{"compound": "monoclinic CrFe3Ca4O10", "space_group": "No. 14", "method": "r²SCAN+U", "gap slope with pressure [meV/GPa]": -16.9, "theoretical gap slope with log volume [eV]": 2.37, "theoretical least direct gap slope with log volume [eV]": 2.37, "log moment slope with log volume": 0.13, "hydrostatic bulk modulus [GPa]": 140}
{"compound": "tetragonal Cu2RhY3", "space_group": "No. 123", "method": "DFT (r2SCAN)", "field gradient Vzz (Rh) [×10²¹ V/m²]": -1.41, "field gradient's asymmetry (Rh)": 0.00, "field gradient Vzz (Cu) [×10²¹ V/m²]": 0.41, "field gradient's asymmetry (Cu)": 0.00, "quadrupole coupling size (Cu) [MHz]": 2.19, "highest NQR line (Cu) [MHz]": 1.09}
{"compound": "tetragonal Pd3MgCa2As4", "space_group": "No. 115", "method": "DFT (r2SCAN)", "plasma frequency [eV]": 3.25, "rms Fermi velocity [×10⁵ m/s]": 4.21, "resistivity times mean free path [×10⁻¹⁶ Ω m²]": 21.9, "lowest plasma frequency [eV]": 2.53, "highest plasma frequency [eV]": 3.55, "resistivity times mean free path along best axis [×10⁻¹⁶ Ω m²]": 18.7}
{"compound": "triclinic TiCsSeS2", "space_group": "No. 2", "method": "r²SCAN+rVV10", "distance to the next valence band [eV]": 0.31}
{"compound": "rhombohedral CrScS3", "space_group": "No. 148", "method": "DFT (r2SCAN)", "magnetisation [T]": 0.37}
{"compound": "Cs2KMgF6", "space_group": "Fm-3m", "method": "DFT (r2SCAN)", "formation energy [eV/atom]": -2.92}
{"compound": "K5WO6", "space_group": "C2/m", "method": "DFT (r2SCAN)", "formation energy [eV/atom]": -1.88}
{"compound": "cubic Fe4TaY", "space_group": "No. 216", "method": "DFT (r2SCAN)", "field gradient Vzz (Y) [×10²¹ V/m²]": 0.00, "field gradient Vzz (Ta) [×10²¹ V/m²]": 0.00, "field gradient Vzz (Fe) [×10²¹ V/m²]": -6.10, "field gradient's asymmetry (Fe)": 0.00}